reaction CH2SiH3(g) + e⁻ → SiH2CH2⁻(g) + H(g), parent molecule: silylmethyl radical
functional: B2GP-PLYP-D3(BJ)//ωB97X-D3(BJ)
remark: not checked against measurements
thermochemical reaction threshold ΔE(0 K): 2.30 eV

a-HfO2 functionalized with OH at 6.7 groups/nm², F atom (bonded to B; accepting an H bond from O; one of 2 alike) of intact adsorbed BF3, adsorbed at a surface density of 0.84 × 10¹⁴ per cm²
functional: PBEsol ΔSCF on r2SCAN+rVV10 geometries
remark: not checked against measurements; one small patch, and a learned potential made the glass; a bond of the surface opens
F 1s core-level shift with respect to B-bound F in gaseous BF3: -3.97 eV

the reaction cyclo[C(CH(CH2)(CH3))CHCC(CH3)(O)CHCH]* → cyclo[C(CH(CH2)2)CHCC(CH3)(O)CHCH]* + H* on Ru(10-15)
functional: optB88-vdW//rev-vdW-DF2
remark: not checked against measurements
ΔE_rxn (species adsorbed separately): 0.10 eV

pristine Cu(111), C atom (bonded to 2 H and 2 C) of intact adsorbed Si(nPr)(OMe)3, adsorbed at a surface density of 0.67 × 10¹⁴ per cm²
functional: RPBE ΔSCF on r2SCAN+rVV10 geometries
remark: its lab check passed, but had no case like this
C 1s binding energy (referenced to the Fermi level, calibrated to one measured line): 285.00 eV

isolated neutral Zn–Br atom pair, collision: head-on, energy: CM frame, electronic state: lowest found
functional: scalar-relativistic Hartree-Fock
remark: not checked against measurements
closest-approach distance at 1 eV: 1.826 angstrom
closest-approach distance at 3 eV: 1.719 angstrom
closest-approach distance at 10 eV: 1.526 angstrom
closest-approach distance at 30 eV: 1.293 angstrom
closest-approach distance at 100 eV: 1.021 angstrom
closest-approach distance at 300 eV: 0.804 angstrom

SiMe3Cl adsorbed on hydroxylated bixbyite In2O3(111), with 3.4 bridging OH per nm², coverage 0.56 per nm², reacted: split into SiC3H9 (on O) and Cl (on In), 1 Si-Cl bond opened
functional: r2SCAN+rVV10
remark: not checked against measurements; other products may be lower
energy of reactive adsorption from the gas phase, negative for exothermic adsorption: -1.96 eV

amorphous In-Ga-Zn oxide (In:Ga:Zn = 1:3:2), O atom (neighbours Ga at 1.82 Å (which has 3 O), In at 2.08 Å (5 O), In at 2.14 Å (6 O); 3.2 Å from the defect) at an O vacancy holding one H (charge 0; as H on metal; the missing O was bonded to 1 In, 1 Ga and 1 Zn; nearest metals Zn at 1.8 Å, Ga at 1.8 Å, In at 2.5 Å, Ga at 3.1 Å and Zn at 3.2 Å)
functional: LAK on r2SCAN geometries
remark: not checked against measurements; a learned potential made the glass; this form is never the stable one in HSE06
¹⁷O isotropic hyperfine coupling constant: -47.2 MHz
smallest-magnitude principal component of the oxygen-17 hyperfine interaction: -37.7 MHz
principal value of A(¹⁷O) with the second-largest magnitude: -38.0 MHz
principal ¹⁷O HFCC (largest in magnitude): -65.8 MHz

gas-phase reaction PtCl2(PMe3)2 → PtCl2(PMe3) + PMe3
functional: a collision-limit estimate on CCSD(T)//PBE0-D3(BJ)
remark: not checked against measurements
log10 of the upper-bound first-order rate constant (s⁻¹) in the high-pressure limit at 200 °C: -3.3
log10 of the upper-bound first-order rate constant (s⁻¹) in the high-pressure limit at 300 °C: 0.6
log10 of the upper-bound first-order rate constant (s⁻¹) in the high-pressure limit at 400 °C: 3.4

•Ga≡N3 defect near the interface of Si3N4 on polar-face Al0.25Ga0.75N, 0.6 Å into the Al0.25Ga0.75N from interface 1, the metal face, (0001), of Al0.25Ga0.75N against Si3N4, total charge 0, reaction: Ga• + H2O → Ga-OH + H
functional: HISS
remark: one path at one site in one model; the bonds that change differ from those named; a higher saddle may be missing; the products have a lower arrangement; not checked against measurements
reverse activation energy: 0.80 eV

MoO2Br2 + H2O2 → MoO2(OOH)Br + HBr (gas-phase protonolysis)
functional: transition-state theory with Eckart tunneling on r2SCAN-D4//ωB97X-D3(BJ)
remark: the same calculation in ωB97M-V missed its lab check on rates
log10 of the high-pressure-limit rate constant (cm³ molecule⁻¹ s⁻¹) at 100 °C: -18.2
log10 of the high-pressure-limit rate constant (cm³ molecule⁻¹ s⁻¹) at 200 °C: -17.5
log10 of the high-pressure-limit rate constant (cm³ molecule⁻¹ s⁻¹) at 300 °C: -17.0
log10 of the high-pressure-limit rate constant (cm³ molecule⁻¹ s⁻¹) at 400 °C: -16.6

low-density a-InGaZnO4 (ρ = 5.24 g/cm³), O atom (bonded to 2 In, 1 Ga and 1 Zn at 1.84 to 2.40 Å), pristine, quenched model 2
functional: HSE06 on r2SCAN geometries
remark: such values missed their lab check; a learned potential made the glass
¹⁷O QCC (C_Q): -3.33 MHz

NH2/NH-terminated β-Si3N4(0001) (6.0 NH2 nm⁻², 6.0 NH nm⁻²), band of the antisymmetric deformation of CH3 bonded to N (mixed with the umbrella of CH3 bonded to N; 8 modes per cell) at the reacting site after the step N-H* + SiMe2(NMe2)2 → N-SiMe(NMe2)2* + CH4, cell area 1.5 nm²
functional: rev-vdW-DF2
remark: not checked against measurements; the product may have lower forms
IR band intensity per simulation cell (electric field along the surface normal): 31 km/mol

amorphous SiO2 with 4.1 OH per 100 Å² of surface, reaction [C4H11O2Si]* + Mo(CO)6 → [C4H11O2Si]Mo(CO)5* + CO at a full inhibitor layer of butyltrihydroxysilane (bound by Si(nBu)(OH)3 + H* → SiC4H11O2* + H2O; 2.8 per nm²), 1.45 nm² supercell
functional: HSE06-D3(BJ)//r2SCAN+rVV10
remark: not checked against measurements; one patch of a glass that a learned potential made; the separated products may be too high; the slab has a lower form
E(separated products) − E(separated reactants): 0.41 eV

(CH3)2NH adsorbed on the clean Pt(111) surface, adsorbed without dissociation, 0.94/nm²
functional: rev-vdW-DF2
remark: the same calculation in r2SCAN+rVV10 missed its lab check
adsorption energy (negative if bound): -1.48 eV

interstitial H at the coincidence interface of Si-terminated CoSi2(111) with two sheets of graphene, one solute in every 1.10 nm², 3:7 surface cells coincident, 10.9° twist, graphene lattice strained by 0.1% and 0.1%
functional: r2SCAN+rVV10
remark: not checked against measurements; an idealized interface, with no sites tried inside the graphene
energy to move a solute from an interstitial site in bulk CoSi2 to the CoSi2 fracture surface (negative if bound): -1.39 eV

amorphous multicomponent oxide with In, Ga and Zn cations in a mole ratio of 1:1:2, O atom (bonded to 1 Ga and 3 Zn; 3.19 Å from the defect) at interstitial H (charge -1; as H on metal; nearest metals Zn at 1.7 Å, In at 2.1 Å, Zn at 2.3 Å, Ga at 2.6 Å and In at 3.2 Å)
functional: LAK on r2SCAN geometries
remark: such values missed their lab check; a learned potential made the glass; usually not the lowest form at this charge; the sign means little, as η is near 1
¹⁷O QCC (C_Q): -1.46 MHz